Calculated properties

compound; theory; remark; D_0 [eV]
reaction FeCl2(CO)4(g) → FeCl(CO)4(g) + Cl(g); ωB97M-V//ωB97X-D3(BJ); "not checked against measurements; far from the other functionals; the double hybrid and the other functionals disagree"; 2.76